{"compound": "ordered Hf0.5Zr0.5O2", "space_group": "Pc", "system": "fluorine-on-oxygen substitution paired with a carbon-on-oxygen substitution (FO–CO), ordered alloy, lowest-energy configuration for each charge state", "method": "DD-r2SCAN", "remark": "not checked against measurements", "relaxation volume (charge state +1, electron reservoir at the VBM) [Å3]": 7.0, "relaxation volume ΔV_rel of the +1 charge state, Fermi energy at the conduction band edge [Å3]": 9.2, "biaxial strain coefficient of the formation energy ((001) plane, tensile strain positive) in charge state +1, Fermi energy at the valence-band maximum [meV/%]": -85, "dE_f/dε (uniaxial stress ∥ [100], tensile ε > 0, q = +1, EF = E_VBM) [meV/%]": 25}